[rev-vdW-DF2] adsorbed cyclo-CH(O)CHCHCHCHCH on the (110) surface of tungsten: shortest bond from adsorbate O to surface W = 2.12 Å, shortest bond from adsorbate C to surface W = 2.18 Å, O-C bond length within the adsorbate = 1.49 Å, longest C-C bond length within the adsorbate = 1.52 Å